We ran r²SCAN + T-matrix and Boltzmann transport on the Cu_C defect in 4H-CSi (4H polytype, quasi-cubic (k) C site, charge +3, Cu relaxed off the site, no free-carrier scattering, 1e20 defects/cm³, 300 K, relaxation-time approximation) (remark: this method missed its lab check on dopants that give free carriers; the defect's scattering is probably a little low; may not be converged in the phonon mesh) and found that its vibrational frequency below which modes carry 50% of the phonon heat flux is 2.4 THz and its phonon MFP at 50% thermal conductivity accumulation is 930 nm.